First-principles data

r2SCAN run on Cs2MgZnSTe2 [No. 8] finished: calculated band gap = 2.57 eV
SCAN+rVV10 run on Nb3MoSi2Ge2 [No. 25] finished: formation energy = -0.26 eV/atom
vdW-DF-cx run on TiPdAu [I4mm] finished: lowest optical phonon at the zone centre (negative if imaginary) = 136.0 cm⁻¹
mBJ run on Ba2ZrSnN4 [No. 82] finished: calculated smallest direct gap = 3.216 eV
PET-OMat-S (machine-learned potential) run on Ta5Rh [No. 123], -2% equibiaxial strain in (001) finished: volume = 17.3 Å³/atom
Tersoff (force field) run on SiGe [No. 186], -0.5% equibiaxial strain in (10-10) finished: volume = 21.1 Å³/atom
r2SCAN run on Mg3Sn3Zn2O8 [No. 99] (remark: doubtful) finished: hole mass (harmonic mean over directions) = 3.021 m_e
PET-MAD-S 1.6 (machine-learned potential) run on InGaAlBN4 [No. 82] finished: volume = 10.4 Å³/atom
PBEsol run on AgCu2Ga [No. 187] finished: elastic Debye temperature = 312.2 K
r2SCAN run on TiGeO4 [No. 119], biaxially strained by -3% in the (001) plane, cell otherwise fixed finished: energy relative to the unstrained cell = 34.77 meV/atom, mean in-plane stress, positive in tension = -17.68 GPa
PET-OMat-S+D3(BJ) (machine-learned potential) run on AsSBr [P-1], at 2 GPa (remark: without LO-TO splitting) finished: highest zone-center phonon frequency = 340 cm-1
GW (G₀W₀@r2SCAN) run on CsPbBr3 [No. 167], +3% equibiaxial strain in (0001) finished: calculated smallest direct gap = 3.378 eV
PBEsol run on Na8SF6 [No. 148] finished: formation energy = -2.27 eV/atom
N12 run on GaAlN2 [No. 123], -3% strain applied along the [100] axis finished: energy relative to the unstrained cell = 13.08 meV/atom, uniaxial stress, positive in tension = -16.53 GPa
r2SCAN run on α-ZnP2 [No. 96], +3% equibiaxial strain in (001) (remark: without LO-TO splitting) finished: highest zone-center phonon frequency = 466 cm-1
PBEsol run on La2ZrInO [No. 123] finished: formation energy = -1.33 eV/atom
PBEsol run on Cd3HgSn4S4 [No. 8] finished: density = 6.532 g/cm³, mean distance to the nearest neighbour = 2.674 Å, lattice constant a = 11.98 Å, lattice constant b = 7.935 Å, lattice constant c = 7.227 Å, β of the conventional cell = 122.4 °
DD-RSH-CAM run on GaAl2PAs2 [I-4m2] finished: calculated band gap = 2.08 eV
r2SCAN+SOC run on ZrTiPd [No. 123] finished: density of states within about 0.2 eV of the Fermi level = 0.690 states/eV per atom
PBEsol run on EuMn2Bi2 [No. 164] (remark: not the ground state) finished: density = 8.335 g/cm³, mean distance to the nearest neighbour = 2.881 Å, lattice constant a = 4.516 Å, lattice constant c = 7.667 Å, mean distance from the Bi site to its 4 nearest neighbours = 2.789 Å
PBEsol run on Ca4GeS5 [No. 79] finished: formation energy = -1.82 eV/atom
PBEsol run on NbPtZn [P-6m2] finished: phonon-limited resistivity at 300 K = 15.5 μΩ cm
PET-MAD-S 1.6 (machine-learned potential) run on Cd2As3P [C2] finished: shear modulus (Hill average) = 21.89 GPa, Young's modulus (Hill average) = 55.84 GPa, highest zone-centre vibration of the computed cell = 348.1 cm⁻¹, energy of mixing from CdAs2 and CdP2 in the I4122 structure = 11.27 meV/atom, Poisson's ratio (Hill average) = 0.276, longitudinal speed of sound in a polycrystal = 3.630 km/s
r2SCAN run on LiBaBi [No. 194] finished: calculated band gap = 1.00 eV